First-principles data

According to RPA@r2SCAN, Si2GeO6 in Cm has a ΔE_mix vs. C2/m GeO2 and C2/m SiO2 of 22.19 meV atom⁻¹.